DFT (r2SCAN) run on orthorhombic Pt₂Ni₃TiAl₆ [Amm2], +0.75% uniaxial strain along [100] finished: calculated band gap = 0.0 eV
HSE06@PBE run on PbZnSeTe [P3m1] finished: calculated band gap = 1.2 eV